Calculated properties

BaMnCO3F2 (P63/m) by PBE0 -> calculated widest DOS gap near the Fermi level EF 6.249 eV, calculated energy gap between occupied and unoccupied states 6.249 eV, maximum local spin moment 4.352 Bohr magnetons
Cd2 K2 S1 Te2 (C2/m, #12), Cl_S center, 1 in 4 by DFT-r2SCAN -> calculated widest DOS gap near the Fermi level EF 1.942 eV, calculated energy gap between occupied and unoccupied states 0.000 eV